{"compound": "La_Al substitutional defect at the 180° DW on (10-10) in wz-AlN", "system": "zigzag inversion domain boundary (IDB*), charge state q = 0, one defect per 185 Å² of wall", "method": "r²SCAN on r²SCAN+rVV10 geometries", "remark": "not checked against measurements; a deeper place may be missing", "Eb to the domain wall (positive if attractive) [eV]": 0.072}
{"compound": "In2O3 (Ia-3) with Si on 1.56% of the In sites (4.8×10²⁰ cm⁻³)", "system": "periodic array of neutral dopants, site beside 6 O, at the undoped r2SCAN lattice, site symmetry -3, no spin-orbit coupling", "method": "LAK on r²SCAN geometries", "remark": "not checked against measurements; another form is close in energy, and other methods may prefer it", "electron–dopant scattering potential (rms matrix element × cell volume) for states 0.54 Å⁻¹ apart and 0.99 eV from the band edge [eV Å³]": 5}
{"compound": "amorphous Ga-Zn oxide (Ga:Zn = 1:2)", "system": "O atom (bonded to 1 Ga and 2 Zn; to 1 Ga and 3 Zn without the defect; 3.93 Å from the defect) at interstitial H (charge -1; as a hydroxyl; nearest metals Ga at 2.4 Å, Ga at 2.5 Å, Zn at 2.8 Å, Ga at 2.8 Å and Zn at 3.3 Å)", "method": "LAK on r²SCAN geometries", "remark": "such values missed their lab check; a learned potential made the glass; it may ionize in a larger cell; metals trap two of the electrons, and in HSE06 such forms are almost never as stable as charge +1; includes a lasting rearrangement of the glass", "¹⁷O quadrupole coupling C_Q (eQV_zz/h) [MHz]": 4.17}
{"compound": "RuSi", "space_group": "Pm-3m", "system": "vacancy-mediated migration of Pd, occupying the Si lattice site, associated with a missing Si atom", "method": "r²SCAN", "Bader charge of Pd in the lowest-energy configuration [e]": -0.23, "Pd magnetic moment in the lowest-energy configuration [μ_B]": 0, "relaxation volume in the lowest-energy state [Å3]": -2.1, "closest Pd-Ru contact in the lowest-energy structure [Å]": 2.59, "closest Pd-Si contact in the lowest-energy structure [Å]": 2.87}
{"compound": "diamond cubic Si", "space_group": "Fd-3m", "system": "Ga on a lattice site neighboring a Ni interstitial (Ga_Si–Ni_i), charge 0, spin 1/2, about Cs symmetry, nucleus: Si with 4 Si at 2.36 Å, 5.88 Å from the atom with the most spin, mean of 2 alike", "method": "r²SCAN on HSE06 geometries", "remark": "the isotropic part lacks core polarization", "²⁹Si isotropic hyperfine coupling constant [MHz]": -11.5, "anisotropic ²⁹Si hyperfine constant b (A∥ = a + 2b) [MHz]": -2.61}
{"compound": "m-HfO2", "system": "Nb dopant on a Hf site neighboring a Sc dopant on a Hf site (NbHf–ScHf), charge -1, spin 1/2, about C1 symmetry, nucleus: Sc with 7 O at 2.06 to 2.31 Å, part of the defect, 3.85 Å from the atom with the most spin", "method": "HSE", "spin density integrated over the atom's Voronoi cell [electrons]": 0.004, "d-orbital spin population in the atom's PAW sphere [electrons]": 0.004}
{"compound": "Al", "space_group": "Fm-3m", "system": "I bound to a monovacancy, I coordinated by 12 Al", "method": "r²SCAN", "remark": "rough, from a coarse k-mesh", "defect relaxation volume [Å3]": 14.6}
{"compound": "F at an interstitial site in amorphous In-Zn oxide (In:Zn = 5:1 at. ratio)", "system": "average over sites", "method": "HSE06 (relaxed in HSE06) + transition-state theory with r²SCAN prefactors", "remark": "a learned potential made the glass; not checked against measurements; a lower hop is often missed; one hop doesn't show how mobile it is", "log10(rate/s⁻¹) of the lowest-barrier F hop to a new site, q = -1, T = 100 °C": -0.4, "log10(rate/s⁻¹) of the lowest-barrier F hop to a new site, q = -1, T = 250 °C": 3.4, "log10(rate/s⁻¹) of the lowest-barrier F hop to a new site, q = -1, T = 400 °C": 5.5}
{"compound": "β-Si3N4(0001) with 6.0 NH2 and 6.0 NH per nm²", "system": "band of the antisymmetric Si-C stretch of CH3 bonded to Si (mixed with the rock of CH3 bonded to Si; the lower in wavenumber of 2 such; one mode per cell) at the reacting site after the step N-H* + SiMe2(NMe2)2 → N-SiMe2(NMe2)* + HNMe2, 1.5 nm² cell", "method": "GGA-PBEsol", "remark": "such values missed their lab check in r2SCAN+rVV10; the product may have lower forms", "harmonic vibrational frequency [cm^-1]": 652}
{"compound": "regular O atom (as a self-trapping site) near the interface of amorphous HfO2 on amorphous SiO2", "system": "at a depth of 4.6 Å in amorphous HfO2 from interface 2, 2-fold coordinated by Hf", "method": "HSE", "remark": "one site in one model; the defect moves or rebonds away from this site", "net spin magnetic moment in charge state +2 [μ_B]": 0.00}
{"compound": "oxygen in-diffusion at Ir(111)", "system": "1.7 × 10¹⁴ O atoms/cm², migration from the most favorable site no deeper than 2.15 Å to the most favorable one 2.15–4.3 Å deep", "method": "BEEF-vdW on rescaled rev-vdW-DF2 geometries", "remark": "not checked against measurements; magnetic, but relaxed without spin; the saddle leads to a state with a displaced host atom; not the effective barrier, as the route passes a lower minimum that would trap the atom", "energy of the saddle point relative to the starting site, without zero-point energy [eV]": 3.01}
{"compound": "reaction Al(C2H5)(EtCp)* → Al(EtCp)* + C2H5* on Al-terminated NiAl(100)", "method": "harmonic transition-state theory on RPBE//rev-vdW-DF2", "remark": "an adsorbate's ring lies on the surface, and has nearly left its metal; the saddle is mainly another motion than the bond's breaking", "log10(kf/s⁻¹) at 200 °C": 3.2, "log10(kf/s⁻¹) at 300 °C": 4.7, "log10(kf/s⁻¹) at 400 °C": 5.8, "log10 of the reverse rate constant in s⁻¹ at 300 °C, per site at unit coverages": 2.8}
{"compound": "Ga on Al's site near the interface of Al2O3 on Al0.25Ga0.75N(0001)", "system": "3.1 Å into the amorphous Al2O3 from interface 2, the N face, (000-1), of Al0.25Ga0.75N against Al2O3, at a site bonded to 4 O, Fermi level at the VBM of Al0.25Ga0.75N, against α-Ga and fcc Al", "method": "HISS", "remark": "one site in one model; a hybrid's energy for a metal is a doubtful reference; not checked against measurements", "formation energy of the defect with charge q = 0 [eV]": 3.29}
{"compound": "Co(CH2CHCH2)(CO)3* → Co(CH2CHCH2)(CO)2* + CO* over CoSi(100) terminated by Co and Si, I precoverage 5.1 nm⁻²", "system": "1.56 nm² surface supercell", "method": "harmonic transition-state theory on RPBE//rev-vdW-DF2", "remark": "may be too fast, as any rise to the separated fragments isn't counted", "log10(sr) at 300 °C, with sr the reactive sticking coefficient without blocking by the layer": -40.4}
{"compound": "homogeneous gas-phase silylation step ReF6 + Si2Cl6 → Re(SiCl3)F5 + SiCl3F", "method": "ωB97M-V//ωB97X-D3(BJ)", "remark": "not checked against measurements; strong spin-orbit coupling is left out", "enthalpy of activation at 298 K (doublet pathway, from separated reactants) [kJ mol⁻¹]": 228.9}
{"compound": "wurtzite ZnO", "space_group": "P63mc", "system": "In on Zn's site next to a vacancy of O, net spin 0 μB at charge +3 and 1 μB at charge +2, in a metastable form at charge +2", "method": "HSE", "remark": "one charge is never the lowest (negative U); the pair isn't bound at some charges", "(2+/3+) defect level above the top of the valence band [eV]": 0.97, "(2+/3+) defect level below the bottom of the conduction band [eV]": 1.57}
{"compound": "a-InGaZnO4 at a low density of 5.53 g/cm³", "system": "O atom (neighbours Ga at 1.89 Å (which has 4 O), In at 2.06 Å (5 O), In at 2.16 Å (6 O)), pristine structure from quench run 6, 1 eV line broadening, absolute energy scale set by the measured peak of ZnO", "method": "r²SCAN with a full core hole", "remark": "not checked against measurements; a learned potential made the glass", "O K-edge XAS peak cross-section (1st of 2 peaks) [Mb]": 1.25, "absolute height of the 2nd of 2 peaks in the oxygen K-edge absorption spectrum [Mb]": 0.90}
{"compound": "HfZrO4", "space_group": "Pc", "system": "Al on Zr's site next to La on Hf's site, polar orthorhombic phase, Hf and Zr in alternate (001) planes, charge -1, spin 1/2, about C1 symmetry, nucleus: O with 2 Hf at 2.04 to 2.14 Å and 1 Zr at 2.16 Å, 4.6 Å from the atom with the most spin", "method": "HSE", "remark": "this charge is never the stable one", "¹⁷O isotropic hyperfine coupling constant [MHz]": -4.67, "anisotropic ¹⁷O hyperfine coupling constant b (A∥ = a + 2b) [MHz]": -4.70, "electric quadrupole interaction constant eQV_zz/h of O-17 [MHz]": 1.61, "quadrupole asymmetry parameter": 0.58, "spin density integrated over the atom's Voronoi cell [electrons]": 0.026, "s-orbital spin population in the atom's PAW sphere [electrons]": 0.001}
{"compound": "one Pd atom on defective free-standing monolayer 1H-MoS2 (a single V_S in the upper face) under 6% biaxial tension", "method": "r²SCAN+rVV10", "remark": "this method missed its lab check", "Eb at the lowest-energy site, relative to the free atom (positive = bound) [eV]": 4.77, "transition-state energy relative to the isolated atom, for passage through the sheet [eV]": -2.75, "energy at the most stable site relative to bulk Pd [eV]": -0.33, "energy at the through-sheet saddle point with respect to bulk palladium [eV]": 1.69, "energy of the most strongly bound site measured from the adatom state on the pristine sheet [eV]": -1.77, "energy relative to an adatom on the pristine sheet at the transition state for passing through [eV]": 0.25}
{"compound": "silicon-rich hydrogenated amorphous silicon nitride (SiN:H) with 13% H (modelled as Si52N56H16)", "system": "reaction Si-N + HCl → Si-Cl + H-N of one molecule with one Si-N bond, at one 1.71 Å bond picked as typical, with the attacked Si bonded to 4 N, and the leaving N to 3 Si at angles of 105° and 117° to the bond", "method": "r²SCAN on r²SCAN+rVV10 geometries", "remark": "barely checked against measurements; the glass is a bond-switching model; probably about 0.2 eV too low, to judge by coupled cluster on molecules; the attacked bond doesn't fully break", "TS energy (relative to the isolated molecule and bare glass) [eV]": 2.57, "Ea (from the molecule's lowest state next to the bond) [eV]": 2.32}
{"compound": "the reaction Ta(CH3)3Cl2* → Ta(CH3)3Cl* + Cl* on Si-terminated TaSi2(10-12) precovered with 6.5 I per nm²", "system": "1.53 nm² cell", "method": "harmonic transition-state theory on rev-vdW-DF2", "remark": "this method missed its lab check on clean surfaces' barriers; the saddle has no imaginary mode on a rigid slab; the surface itself rearranges; the layer rearranges into a higher form than its reference, and a lower one may exist; the search may have missed a lower arrangement of the layer; the saddle is mainly another motion than the bond's breaking; may be too fast, as any rise to the separated fragments isn't counted", "log10(sr) at 300 °C, with sr the reactive sticking coefficient without blocking by the layer": -18.7}
{"compound": "clean InN(000-1)-(2×2) with In adatoms", "system": "reaction GaCl3(g) → GaCl2* + Cl* (dissociative adsorption; GaCl2 goes to the In adatom and Cl to the N rest atom) at an adatom and the nearest rest atom (bare In and bare N), surface cell area 1.30 nm²", "method": "RPBE//r²SCAN+rVV10", "remark": "not checked against measurements", "ΔE_ads before reaction (negative if bound) [eV]": -2.71, "overall reaction energy, from the separated reactants to the product [eV]": -0.11}
{"compound": "near-interface As vacancy at Al2O3 on As-terminated In0.5Ga0.5As(001)", "system": "1.1 Å into the In0.5Ga0.5As from interface 1, the upper As-terminated (001) face of In0.5Ga0.5As against Al2O3, at a site bonded to 1 Al + 1 Ga + 1 In", "method": "HISS", "remark": "one site in one model; not converged with the cell's size; the same calculation in HSE06 missed its lab check", "effective electron correlation energy, U_eff, of the defect in charge state +2 [eV]": -0.56}
{"compound": "4H-SiC(000-1), with one H on each top C atom", "system": "etch step (*Si)3CH + HCl(g) → (*Si)3CCl + H2(g) (HCl replacing H), 0.98 nm² cell", "method": "r²SCAN+rVV10", "remark": "on the hexagonally stacked one of this polytype's two terraces", "C-Cl distance at the transition state (a bond that the reaction forms) [Å]": 3.29, "H-H distance at the transition state (a bond that the reaction forms) [Å]": 0.79, "chlorine–hydrogen separation in the transition state for the bond that breaks [Å]": 1.97, "carbon–hydrogen separation in the transition state for the bond that breaks [Å]": 2.26, "lower limit on the imaginary-mode frequency νi at the saddle point [cm^-1]": 759}
{"compound": "bare Co(0001)", "system": "In atom (in C2H6In; bonded to 2 C, and to 2 Co of the surface) of the adsorbed product of the step InMe3 → InMe2* + Me*, coverage 1.19 per nm²", "method": "r²SCAN ΔSCF on r²SCAN+rVV10 geometries", "remark": "its lab check passed, but had no case like this; its calibration, in a metal, may not carry over; the product may have lower forms", "In 3d5/2 binding energy (referenced to the Fermi level, calibrated to one measured line) [eV]": 443.60}
{"compound": "a-SiO2 (free OH areal density 1.4 nm⁻²)", "system": "one impact of a neutral 5 eV Cl atom, incident along the normal, aimed at a point 0.1 Å from the highest Si atom, on a line that passes 1.28 Å from O at the top and 1.96 Å from H 0.1 Å above the top, slab at 0 K, depths below the host's highest atom, negative above it", "method": "r²SCAN molecular dynamics", "remark": "the total energy wasn't well conserved; one trajectory, not a mean; a learned potential made the glass", "PE gain (t = 442.1 fs) [eV]": 1.31}
{"compound": "clean Pt(111)", "system": "surface Pt atom (bonded to 9 Pt, and to O of the adsorbate; 0.1 Å above the adsorbate-free surface's top heavy atom) beside the adsorbed product of the step AlMe2(OiPr) → AlMe(OiPr)* + Me*, surface coverage 0.94 nm⁻²", "method": "r²SCAN ΔSCF on r²SCAN+rVV10 geometries", "remark": "its lab check passed, but had no case like this; the program warned about the relaxation's electronic state; the product may have lower forms", "Pt 4f7/2 binding energy (referenced to the Fermi level, calibrated to one measured line) [eV]": 71.10, "Pt 4f7/2 relative binding energy (substrate line set to zero) [eV]": 0.04, "initial-state contribution to the Pt 4f7/2 core-level shift relative to the substrate peak [eV]": 0.04, "final-state contribution to the Pt 4f7/2 core-level shift relative to the substrate peak [eV]": 0.00}
{"compound": "transition state in the aqueous cleavage of the Si-Si bond of SiH2(SiH3)-SiH3 (a cluster model of silicon) by water", "system": "2 further explicit waters, in pure water, direct path with no adduct; at this point: Si-O forms, Si-Si breaks and H transfer", "method": "B3LYP-D4/C-PCM", "r(Si–Si_leaving) [Å]": 2.937, "imag. freq. (abs. value) [cm^-1]": 106, "internuclear distance of the nascent Si–O bond [Å]": 1.724, "bond angle between the attacking and departing groups [degrees]": 83}
{"compound": "solid Zr(hmds)2(NMe2)Cl", "system": "molecular crystal, space group P21/c, Z = 8 in the primitive cell", "method": "PBE0-D4//rev-vdW-DF2", "remark": "the same calculation in rev-vdW-DF2 missed its lab check on differences between like compounds", "sublimation energy at 0 K without ZPE [kJ mol⁻¹]": 111.8, "Δ_subH at 298 K (approximated by static Δ_subE − 2RT) [kJ mol⁻¹]": 106.8, "dispersion component (D4) of the static energy of sublimation [kJ mol⁻¹]": 131.4}
{"compound": "TiB2", "space_group": "P6/mmm", "system": "N trapped at a vacancy of Ti", "method": "r²SCAN", "remark": "not checked against measurements", "log10 of the vacancy concentration per host atom required to trap 50% of the N at 100 °C": -26.0, "log10 of the vacancy concentration per host atom required to trap 50% of the N at 400 °C": -14.7, "log10 of the vacancy concentration per host atom required to trap 50% of the N at 800 °C": -9.4}
{"compound": "polar Pca2₁ HfO2 containing In on 6.25% of cation sites together with compensating O-site vacancies on 1.56% of O sites", "system": "ε = -2% (biaxial), (001) film, Hf30In2O63 SQS supercell, uniform P reversal, spacer and polar layers trading places", "method": "HSE06 on r²SCAN+rVV10 geometries", "calculated band gap Eg (at the transition state) [eV]": 5.33}
{"compound": "amorphous Ga-Zn oxide (Ga:Zn = 1:1)", "system": "Zn atom (bonded to 5 O; 3.97 Å from the defect) at interstitial H (charge +1; as a hydroxyl; nearest metals Ga at 2.4 Å, Zn at 2.6 Å, Zn at 2.6 Å, Ga at 2.6 Å and Zn at 2.7 Å)", "method": "LAK on r²SCAN geometries", "remark": "such values missed their lab check; a learned potential made the glass", "C_Q (e²qQ/h) of ⁶⁷Zn [MHz]": 20.5}